crystal; system; functional; remark; result
Si substituting for the Ga of a Ga dangling bond with three N back-bonds near the interface of SiO₂ on the polar faces of Al₀.₂₅Ga₀.₇₅N; depth 0.6 Å in Al₀.₂₅Ga₀.₇₅N from interface 1 between metal-polar (0001) Al₀.₂₅Ga₀.₇₅N and SiO₂; HSE; "one site in one model; one charge is only metastable; the defect moves or rebonds away from this site; the carrier is trapped on other atoms nearby; this method missed its lab check"; "0/-2 trap level above the Al₀.₂₅Ga₀.₇₅N valence band edge 4.06 eV; -1/-2 trap level above the Al₀.₂₅Ga₀.₇₅N valence band edge 4.06 eV"
V_Al near the Si₃N₄/Al₀.₂₅Ga₀.₇₅N interface on the polar faces of Al₀.₂₅Ga₀.₇₅N; distance into Al₀.₂₅Ga₀.₇₅N from interface 1 of 3.2 Å, interface 1 being the metal-polar (0001) face of Al₀.₂₅Ga₀.₇₅N against Si₃N₄, neighbours 4 N; HISS; "one site in one model; a broken-symmetry spin state; the same calculation in HSE06 missed its lab check"; +1/0 trap level above the Al₀.₂₅Ga₀.₇₅N valence band edge 1.45 eV